N substituting for O (site 1 of 2) in ScGe2TaO8 (I-4m2) (1 in 32) was studied in PBEsol, where its ΔE_sub equals 4.91 eV.

Within HSE06, a substitutional Ge impurity at the C site in Hf4SiC2 (P21/m) (1/8 substitution) is found to have a ΔE_sub of 2.42 eV.